PBEsol predicts that Sc2Se3 (scandium selenide) (No. 12) has an E_form of -1.73 eV per atom.
MACE-MPA-0 (machine-learned potential) gives Rb2I2BrCl (No. 8) (m/n superlattice, m = 1, n = 1) a θD from the mean sound velocity of 93.18 K.
SevenNet-0+D3(BJ) (machine-learned potential) gives CaC4Se4 (I41/amd) an E_form of 0.22 eV per atom.
PET-OMAD-S (machine-learned potential) predicts that Sr2CdSi (Amm2) has a cell volume per atom of 30.4 Å³/atom.